First-principles data

Formula; Symmetry; Case; Theory; Remark; Result
Ni2Sc; Fd-3m, #227; uniaxial strain ∥ [001]: +1%; DFT-LDA; -; DOS near EF (about ±0.2 eV) 0.725 states/eV per atom
TiWSi2; Pmn21, #31; -3.6% (010) biaxial strain; GGA-PBEsol; -; "DOS near EF (about ±0.2 eV) 0.674 states/eV per atom; E_strained − E_unstrained 40.52 meV per atom; mean biaxial stress (tension positive) -12.39 GPa"
V3Re4Si; Pmmm; -; DFT-LDA; -; DOS near EF (about ±0.2 eV) 0.549 states/eV per atom
TaVSi2As2; P4mm; -; r2SCAN+SOC; -; DOS near EF (about ±0.2 eV) 0.225 states/eV per atom
TiSi; P213, #198; -; LDA (VWN); -; DOS near EF (about ±0.2 eV) 0.964 states/eV per atom
PtSi4; Ccce, #68; -; HSE06 hybrid DFT; -; DOS near EF (about ±0.2 eV) 0.059 states/eV per atom
Sn2AuNi3; P6/mmm, #191; -; r2SCAN meta-GGA; doubtful; DOS near EF (about ±0.2 eV) 0.577 states/eV per atom
TiCu2Sr2Se5; C2/m, #12; -; WC; -; DOS near EF (about ±0.2 eV) 0.232 states/eV per atom
IrFeMoGe; F-43m, #216; -; r2SCAN meta-GGA; not the ground state; "DOS near EF (about ±0.2 eV) 0.713 states/eV per atom; avg. Fermi velocity vF 2.629 10⁵ m/s; spin polarisation of the electronic states near the Fermi level 64.46 %; Voigt–Reuss–Hill shear modulus 82.87 GPa; aggregate Young's modulus Y (VRH) 222.6 GPa; elastic stiffness constant C11 329.8 GPa"
PdMoTiTa; P4mm, #99; -; r2SCAN meta-GGA; -; "DOS near EF (about ±0.2 eV) 0.724 states/eV per atom; avg. Fermi velocity vF 3.649 10⁵ m/s"
HfVS2Se2; P-3m1, #164; -; rev-vdW-DF2; -; "DOS near EF (about ±0.2 eV) 0.327 states/eV per atom; spin polarisation of the electronic states near the Fermi level 45.46 %; largest atomic spin magnetic moment 1.072 μ_B"
Bi2GeN; P63/mmc; on the lattice of Sc2GeN; OFR2; -; DOS near EF (about ±0.2 eV) 0.409 states/eV per atom